Simulation summary

[RPBE on r2SCAN+rVV10 geometries] wurtzite Al0.67Sc0.33N(0001) film sandwiched between Ti-terminated TiN(111) electrodes under short-circuit conditions, idealized single-domain stack with sharp interfaces, film of 6 cation planes with minority cations ordered in zigzag chains, its in-plane lattice imposed on TiN (NaCl prototype) (remark: not checked against measurements; the electrode is strained by up to 5.6%; the film is so thin that its interfaces distort its middle): out-of-plane electric field in the film (negative if it opposes the polarization) = 10.4 MV/cm
[harmonic transition-state theory on r2SCAN+rVV10//rev-vdW-DF2] reaction Mo((CH3)3CN)* + O* → Mo(CH3C(CH2)(CH3)N)* + OH* on Mo(110) (remark: the same calculation in rev-vdW-DF2 missed its lab check on barriers; a bond is so stretched that an adsorbate may be little more than its pieces; a ligand is bound by another atom than usual; the barrier may be far too high, as the path may not begin at the reactant's lowest pose): log10 of the forward rate constant in s⁻¹ (200 °C, per site at unit coverages) = -5.8, log10 of the forward rate constant in s⁻¹ (300 °C, per site at unit coverages) = -2.6, log10 of the forward rate constant in s⁻¹ (400 °C, per site at unit coverages) = -0.3
[optB88-vdW] N2O adsorbed on bare C54-TiSi2(001), coverage 0.64 per nm², intact (remark: the thin slab distorts; the surface is metastable, as it has a lower form; at best metastable, as a reacted form is lower in r2SCAN+rVV10): shortest bond from adsorbate O to surface Ti = 1.93 Å
[r2SCAN] O vacancy filled by one H in amorphous In-Ga-Zn oxide, In:Ga:Zn atomic ratio 4:1:1, charge 0, with H bonded to Zn at 1.75 Å, Ga at 1.80 Å, In at 2.40 Å, and 2.52 Å from the nearest O (remark: a learned potential made the glass): Bader charge of H = -0.52 e
[rev-vdW-DF2] reaction Rh(C2H4)2(acac)(g) + 8 H2O(g) → Rh(s) + 2 C2H4(g) + 5 CO2(g) + 23/2 H2(g), acac: acetylacetonate (remark: this method missed its lab check, putting depositions too far uphill): electronic reaction energy = 4.54 eV, reaction free energy with each gas at 1 bar (200 °C) = -2.99 eV, reaction free energy with each gas at 1 bar (300 °C) = -4.10 eV, reaction free energy with each gas at 1 bar (400 °C) = -5.24 eV
[rev-vdW-DF2] CCCCC on Ir(111): net Bader charge on the adsorbate = -0.81 e, work function change on adsorption (one adsorbate per 1.03 nm²) = -0.14 eV, highest harmonic wavenumber of the adsorbate = 1688 cm-1
[TASK on r2SCAN geometries] Si (Fd-3m) with Bi on 0.781% of the Si sites (3.9×10²⁰ cm⁻³), periodic array of neutral dopants, at the undoped r2SCAN lattice, no spin-orbit coupling (remark: the same calculation in HSE06 missed its lab check): optical effective mass (undoped host with as many electrons in rigid bands) = 0.318 m_e, unscreened plasma energy (undoped host with as many electrons in rigid bands) = 1.30 eV
[PBE0-D3(BJ)] gas-phase reaction Si(iPr)F3 → SiF3 + iPr: bond dissociation enthalpy at 298 K = 373.3 kJ/mol, reaction entropy at 298 K and 1 bar = 190 J/(mol K)
[transition-state theory on optB88-vdW//r2SCAN+rVV10] amorphous HfO2 with 6.7 OH per nm², reaction O-H* + HfCp(NMe2)3 → O-Hf(C5H5)(NMe2)2* + HNMe2 (HfCp(NMe2)3 = (cyclopentadienyl)tris(dimethylamido)hafnium) at a full inhibitor layer of benzenethiol (bound by PhSH + OH* → C6H5S* + H2O; 4.2 per nm²), 1.19 nm² cell, gas at 10 Pa (remark: not checked against measurements; a higher saddle may lie on the way; a surface atom is drawn up, over an unknown barrier; an unconfirmed saddle; one patch of a glass that a learned potential made; the separated products may be too high; with estimated vibrations): log10 of the net rate per site in s⁻¹, ignoring competing reactions (150 °C) = -33.6, log10 of the net rate per site in s⁻¹, ignoring competing reactions (250 °C) = -28.6, log10 of the net rate per site in s⁻¹, ignoring competing reactions (350 °C) = -25.1
[harmonic transition-state theory on RPBE//rev-vdW-DF2] the reaction SiCl2I2* → SiClI2* + Cl* on Si-terminated IrSi(011) (axes b < a < c) (remark: only an estimate, as no saddle converged): log10 of the backward rate constant in s⁻¹ (300 °C, per site at unit coverages) = -7.4, log10 of the reaction probability per collision from the gas (300 °C) = -13.2
[HSE06 on r2SCAN+rVV10 geometries] Be-doped zincblende GaN (6.25% cation substitution) with charge-compensating vacancies on 2.08% of the N sites, 0 GPa, Ga45Be3N47 quasirandom supercell, single configuration (remark: this method missed its lab check): calculated band gap (counting any defect levels) = 2.29 eV
[HSE06 on r2SCAN+rVV10 geometries] tetragonal (P42/nmc) ZrO2 with Mg on 3.12% of the cation sites and compensating vacancies on 1.56% of the O sites, clamped to the polar phase's (111) plane at -1% biaxial strain, in its own lowest orientation, one quasi-random Zr31MgO63 cell (remark: not checked against measurements): calculated band gap (counting any defect levels) = 5.64 eV
[transition-state theory on r2SCAN+rVV10] B- and P-doped silica glass with B:P:Si = 3:2:14 (simulated as Si28B6P4O75), one NO molecule, at the bottleneck window of one cell, a ring made up of 5 Si, 1 B, 1 P and 7 O, centered 1.95 Å from the nearest atom of the guest-free glass, shortest contact r(N···O) = 2.36 Å (remark: not checked against measurements; the glass is a bond-switching model; the search can miss sites where the gas takes an electron or reacts; uncertain by an order of magnitude or more; a real film may be far more permeable): log10 of the permeability in mol/(m s Pa) (that cell's, dilute gas, 25 °C) = -24.0, log10 of the permeability in mol/(m s Pa) (that cell's, dilute gas, 200 °C) = -20.7, log10 of the permeability in mol/(m s Pa) (that cell's, dilute gas, 400 °C) = -19.0, log10 of the permeability in mol/(m s Pa) (that cell's, dilute gas, 900 °C) = -17.1
[LDA] zb-Al0.67Sc0.33N:Ti with Ti on 12.5% of cation sites and compensating cation vacancies on 4.17%, 0 GPa, Al24Sc16Ti6N48 quasirandom supercell, single configuration (remark: not checked against measurements): lattice constant a = 4.535 Å
[r2SCAN] InP, substitutional titanium impurity at the indium site (Ti_In), lowest-energy configuration for each charge state: relaxation volume (charge 0) = -6.0 Å³, slope of the formation energy with tensile biaxial strain in the (001) plane (charge 0, minimum over orientations) = 15 meV/%, slope of the formation energy with tensile biaxial strain in the (001) plane (charge 0, maximum over orientations) = 39 meV/%, slope of the formation energy with tensile strain under uniaxial stress along [110] (charge 0, minimum over orientations) = 8 meV/%, slope of the formation energy with tensile strain under uniaxial stress along [110] (charge 0, maximum over orientations) = 20 meV/%
[r2SCAN + Boltzmann transport with a constant mean free path] Rh5Si3 (No. 55), r2SCAN-relaxed structure, c < a < b (remark: this method missed its lab check): apparent carrier density from the size of the mean Hall coefficient at 295 K = 3.50 ×10²² cm⁻³, Hall mobility at 295 K per nm of mean free path = 0.949 cm²/(V s)
[PBE0-D3(BJ)//ωB97X-D3(BJ)] intermediate of the gas-phase ligand exchange Al(N(CH3)2)3 + Al(CH3)3 → Al(N(CH3)2)2(CH3) + Al(N(CH3)2)(CH3)2, in the singlet state, with the new bonds and those yet to be cleaved (remark: not checked against measurements): enthalpy at 298 K relative to the separated reactants = -151.9 kJ/mol
[RPBE] near-interface dangling-bond defect on a Si atom bonded to three C atoms, in SiO2 on the polar (0001)/(000-1) surfaces of 4H-SiC, 0.8 Å into the 4H-SiC from interface 1, the Si face, (0001), of 4H-SiC against SiO2, total charge 0, reaction: Si-H + H2O → Si-OH + H2 (remark: one path at one site in one model; not checked against measurements): forward barrier = 1.90 eV, reverse barrier = 1.86 eV, reaction energy (final less initial state) = 0.04 eV
[r2SCAN+rVV10] ML SnS (SnS structure), at +2% biaxial strain, in a form with the cell's two metals shifted opposite ways, on the polar form's lattice (remark: not checked against measurements): energy relative to the polar form = 88.91 meV per 4-atom cell
[r2SCAN ΔSCF on r2SCAN+rVV10 geometries] hydroxylated α-Al2O3(0001), with 15.3 bridging OH per nm², Br atom (bonded to Al; accepting an H bond from O; one of 3 alike) of intact adsorbed AlBr3, coverage 0.73 per nm² (remark: not checked against measurements): core-level Br 3d5/2 binding-energy shift (relative to Br bonded to Al in gaseous AlBr3) = -4.20 eV, initial-state part of the Br 3d5/2 shift (relative to Br bonded to Al in gaseous AlBr3) = -3.16 eV, final-state (screening) part of the Br 3d5/2 shift (relative to Br bonded to Al in gaseous AlBr3) = -1.04 eV
[r2SCAN+rVV10 with HSE06 band edges] 2H-MoSe2, substitutional ruthenium impurity at the molybdenum site (Ru_Mo), growth conditions chosen to minimise the dopant's formation energy, chemical potentials of -1.64 eV (Ru) and -2.27 eV (Mo) referenced to the elements (remark: not checked against measurements): formation energy with Fermi level at valence band top (charge +2) = 0.93 eV, formation energy with Fermi level at valence band top (charge +1) = 1.09 eV, formation energy with Fermi level at valence band top (charge 0) = 1.71 eV, formation energy with Fermi level at valence band top (charge -1) = 2.91 eV, formation energy with Fermi level in mid gap = 1.71 eV
[rev-vdW-DF2] the reaction AlH2I* → AlH2* + I* on Al/Co-terminated CoAl(110) (remark: this method puts whole depositions too far uphill): reaction energy (each species adsorbed separately) = -0.18 eV
[HSE06 on r2SCAN geometries] 3C-SiC (F-43m) with As on 6.25% of the C sites (3.0×10²¹ cm⁻³), periodic array of neutral dopants, at the undoped r2SCAN lattice, no spin-orbit coupling (remark: not checked against measurements): dopant scattering potential for electrons (rms matrix element times cell volume, between states 1.44 Å⁻¹ apart and 0.00 eV from the band edge) = 110 eV Å³
[PBE0-D3(BJ)//ωB97X-D3(BJ)] the gas-phase reaction WF6 + Si(OH)(OSiH3)3 → W(OSi(OSiH3)3)F5 + HF, second reactant: a molecular model of a lone silanol; surface modeled: silica (remark: not checked against measurements): reaction enthalpy at 298 K = -17.1 kJ/mol